DFT results

At the HSE06 level, AgKF4 (space group I4/mcm) shows a calculated direct gap Eg^dir of 3.97 eV and a calculated fundamental gap including spin–orbit effects of 3.85 eV. At the HSE06 level, Y4InN5 (space group R3m) shows a calculated direct gap Eg^dir of 2.26 eV. At the r²SCAN+rVV10 level, LaHfTaO6 (space group P21/m) shows a calculated direct gap Eg^dir of 3.73 eV. At the HSE06 level, InZn2LiTe4 (space group I-42m) shows a calculated direct gap Eg^dir of 2.19 eV, a crystallographic density Dx of 5.14 g/cc and an energy relative to competing phases of 7 meV/atom. At the HSE06 level, Ni2Ba2O5 (space group R32) shows a calculated direct gap Eg^dir of 3.39 eV, a crystallographic density Dx of 4.68 g/cc and an energy relative to competing phases of 69 meV/atom. According to HSE06, Al3P3N8 (space group P-1) (NM calculation) has a calculated direct gap Eg^dir of 5.59 eV and a crystallographic density Dx of 3.21 g/cc. At the HSE06 level, Pb2Fe2O5 (space group Pbcn) shows a calculated direct gap Eg^dir of 3.81 eV. According to r²SCAN+rVV10, Ba3Sb2 (space group Pnma) has a calculated direct gap Eg^dir of 0.76 eV. At the HSE06 level, α-MnO2 shows a calculated direct gap Eg^dir of 3.15 eV and a crystallographic density Dx of 4.34 g/cc. Experimentally, MnO2 (I4/m) has a density of 4.21 g/cm³ (α). Experimentally, MnO2 (β, P42/mnm) has a band gap of 0.26 eV. At the HSE06 level, Ga3InTe8Cl12 (space group R32) shows a calculated direct gap Eg^dir of 2.04 eV and a calculated fundamental gap including spin–orbit effects of 1.76 eV. According to HSE06, AlY2LaO6 (space group Cmc21) has a calculated direct gap Eg^dir of 6.20 eV. According to HSE06, Al2Te5 (space group C2/m) has a calculated direct gap Eg^dir of 1.85 eV. At the r²SCAN+U+rVV10 level, FeBi2O5 (space group P1) shows a calculated direct gap Eg^dir of 0.29 eV. At the HSE06 level, Y2SbTeCl (space group R3m) shows a calculated direct gap Eg^dir of 2.01 eV and a calculated fundamental gap including spin–orbit effects of 0.81 eV. At the HSE06 level, BAsO3 (space group R3) shows a calculated direct gap Eg^dir of 6.16 eV. According to r²SCAN+U, MnCoYO5 (space group P-1) has a calculated direct gap Eg^dir of 1.21 eV.